[DFT-LDA] Sn9Se16Cl2 (C2/m, no. 12), middle pair (remark: doubtful: it includes the strain energy of another functional's geometry): defect–defect interaction energy (negative if attractive) = -0.029 eV